DFT results

ordered Rb0.5Li0.5AgSe in C2/m, #12 by DFT (PBEsol) -> CBM effective mass 0.39 m_0